Computed values

According to DFT (PBE), a neutral missing vanadium atom (Va_V) in Ta₂VC₃ in No. 164 (supercell of 24 atoms) has a mean outward shift of the defect site's first shell of neighbours of 0.042 Å and a largest shift of a host atom of 0.095 Å.
At the DFT (PBEsol) level, a Sn-on-Si substitution (Sn_Si) in NiSiAs in No. 216 (1-in-8 replacement) shows a substitution energy of 0.40 eV.